Simulation summary

the gold niobium telluride Au₃NbTe₄ in P4̄3m was studied in r2SCAN+SOC, where its E_form equals -0.30 eV atom⁻¹.